Calculated properties

formula  symmetry  case  functional  result
SrLaNiCuGe$_2$N$_2$  Pmm2  -  DFT-PBEsol  energy of formation -0.72 eV per atom
Mg2GeTe4  Pnma  interstitial Ag  r2SCAN+rVV10  volume that one added Ag atom takes up 13.3 Å³; change of the cell's net moment with one Ag atom added 0.00 μB
SrMgRuSi$_2$ (strontium magnesium ruthenium silicide)  P4/nmm  -  DFT-PBEsol  shear modulus 59 GPa; Young's modulus 145 GPa
Sr$_7$Si$_{21}$N$_{32}$  Pm  -  DFT-r2SCAN  theoretical band gap 2.56 eV
K$_2$CN$_2$  C2/m  -  DFT-HSE06  theoretical least direct gap 4.61 eV
Ga$_3$TcN$_4$ (gallium technetium nitride)  Pmn2$_1$  -  DFT-r2SCAN  net moment 0.00 μB per atom
TiSi$_2$O$_6$  C2/m  -  DFT-r2SCAN  energy of formation -3.10 eV per atom
intermetallic NaTiBi  I4/mmm  face: (0 0 1)  r2SCAN+rVV10, with faces that a learned potential relaxed and DFT didn't  formation energy of a 5 nm particle, from slabs that a learned potential relaxed and DFT didn't -0.187 eV per atom
YInSe$_2$ (yttrium indium selenide)  R$\bar{3}$m  -  r2SCAN+rVV10  volume 28.0 Å³ per atom
BiAlHf$_2$Ti$_4$O$_{16}$  P2/c  -  r2SCAN+rVV10  shear modulus 90 GPa; Young's modulus 234 GPa
CsCl-type TiRe  -  (411) surface plane  DFT-r2SCAN  work function 3.85 eV
PdPtSe$_2$ (palladium platinum selenide)  P4$_2$/m  -  r2SCAN+rVV10  shear modulus 31 GPa; Young's modulus 86 GPa